Si(100)-(2×1), with one F on each dimer atom, etch step F2(g) → F (on a further Si and a further Si) + F (on the site's own Si), with the surface's Si-Si parted (the first reaction of F2 near the Si-Si back bond of (*Si)2SiF2; once the site has reacted with 1 F2), 1.18 nm² cell
functional: RPBE//r2SCAN+rVV10
remark: not checked against measurements
adsorption energy before reaction (negative if bound): 0.16 eV
reaction energy (from the separated reactants to the product): -4.98 eV

α-cristobalite SiO2(101) with 4.9 single silanols per nm², reaction O-H* + Mo(NMe2)4 → O-Mo(NMe2)3* + HNMe2 (first ligand exchange), 1.63 nm² cell
functional: RPBE//r2SCAN+rVV10
remark: not checked against measurements
adsorption energy before reaction (negative if bound): 0.16 eV
reaction energy (from the separated reactants to the separated products, at the best site found): -0.24 eV